Calculated properties

When LaPtSbO6 [P312] is calculated with r²SCAN, the per cent change in a-axis length for a unit-cell volume change of 1 per cent is 0.21 and the relative change in cell parameter c (%) for a relative volume change of 1% is 0.58.

We ran r²SCAN on Au2Al [Pnma] and found that its per cent change in a-axis length for a unit-cell volume change of 1 per cent is 0.32, its relative change in lattice constant b (%) for a volume expansion of 1% is 0.45 and its relative change in cell parameter c (%) for a relative volume change of 1% is 0.23.

We ran r²SCAN on ThCr2Si2-type BaRh2As2 and found that its per cent change in a-axis length for a unit-cell volume change of 1 per cent is 0.25 and its relative change in cell parameter c (%) for a relative volume change of 1% is 0.50.

We ran r²SCAN on Mg3Ta2O8 [C2/c] and found that its per cent change in a-axis length for a unit-cell volume change of 1 per cent is 0.12, its relative change in lattice constant b (%) for a volume expansion of 1% is 0.43 and its relative change in cell parameter c (%) for a relative volume change of 1% is 0.37.

When Lu3RuO7 [Amm2] is calculated with r²SCAN, the per cent change in a-axis length for a unit-cell volume change of 1 per cent is 0.22, the relative change in lattice constant b (%) for a volume expansion of 1% is 0.17 and the relative change in cell parameter c (%) for a relative volume change of 1% is 0.61.

We ran r²SCAN on orthorhombic Tb2TiO5 and found that its per cent change in a-axis length for a unit-cell volume change of 1 per cent is 0.43, its relative change in lattice constant b (%) for a volume expansion of 1% is 0.29 and its relative change in cell parameter c (%) for a relative volume change of 1% is 0.28.

When Y2Sn5 [Pmmn] is calculated with r²SCAN, the per cent change in a-axis length for a unit-cell volume change of 1 per cent is 0.28, the relative change in lattice constant b (%) for a volume expansion of 1% is 0.27 and the relative change in cell parameter c (%) for a relative volume change of 1% is 0.45.

When MgNi2P [Pnma] is calculated with r²SCAN, the per cent change in a-axis length for a unit-cell volume change of 1 per cent is 0.33, the relative change in lattice constant b (%) for a volume expansion of 1% is 0.22 and the relative change in cell parameter c (%) for a relative volume change of 1% is 0.45.

We ran r²SCAN on Ta2C [Pnma] and found that its per cent change in a-axis length for a unit-cell volume change of 1 per cent is 0.33, its relative change in lattice constant b (%) for a volume expansion of 1% is 0.34 and its relative change in cell parameter c (%) for a relative volume change of 1% is 0.33.

When Ca2Pt3Al9 [Cmcm] is calculated with r²SCAN, the per cent change in a-axis length for a unit-cell volume change of 1 per cent is 0.29, the relative change in lattice constant b (%) for a volume expansion of 1% is 0.29 and the relative change in cell parameter c (%) for a relative volume change of 1% is 0.43.

When Ag2HgSiS4 [I-42m] is calculated with r²SCAN, the per cent change in a-axis length for a unit-cell volume change of 1 per cent is 0.34 and the relative change in cell parameter c (%) for a relative volume change of 1% is 0.33.

When triclinic CaSi2O5 is calculated with r²SCAN, the per cent change in a-axis length for a unit-cell volume change of 1 per cent is 0.62, the relative change in lattice constant b (%) for a volume expansion of 1% is 0.18 and the relative change in cell parameter c (%) for a relative volume change of 1% is 0.26.

When H5As3O10 [P-1] is calculated with r²SCAN+rVV10, the per cent change in a-axis length for a unit-cell volume change of 1 per cent is 0.13, the relative change in lattice constant b (%) for a volume expansion of 1% is 0.31 and the relative change in cell parameter c (%) for a relative volume change of 1% is 0.47.

We ran r²SCAN on Ba2VN3 [Cmce] and found that its per cent change in a-axis length for a unit-cell volume change of 1 per cent is 0.30, its relative change in lattice constant b (%) for a volume expansion of 1% is 0.42 and its relative change in cell parameter c (%) for a relative volume change of 1% is 0.28.

When BaNb2O6 [Pmma] is calculated with r²SCAN, the per cent change in a-axis length for a unit-cell volume change of 1 per cent is 0.48, the relative change in lattice constant b (%) for a volume expansion of 1% is 0.22 and the relative change in cell parameter c (%) for a relative volume change of 1% is 0.30.

When Ca2CuO3 [Immm] is calculated with r²SCAN, the per cent change in a-axis length for a unit-cell volume change of 1 per cent is 0.51, the relative change in lattice constant b (%) for a volume expansion of 1% is 0.26 and the relative change in cell parameter c (%) for a relative volume change of 1% is 0.23.